DFT results

Compound, Symmetry, Case, Theory, Density of states within about 0.2 eV of the Fermi energy [states/eV per atom]
CuSr2Si, R3m, "(11-20) surface, 4.2 Å film", r2SCAN+SOC, 0.633